DFT results

Compound	Symmetry	Theory	Magnetic moment [μB per atom]
tetragonal Al1 Fe1 Mn1	P4/nmm, no. 129	rev-vdW-DF2	0.58